First-principles data

orthorhombic SrPb2BaHF7 (No. 38)
functional: PBE
remark: doubtful: it includes the strain energy of another functional's geometry
enthalpy of mixing ΔH_mix from the Amm2 end members Sr3BaHF7 and Pb3BaHF7: -12.21 meV/atom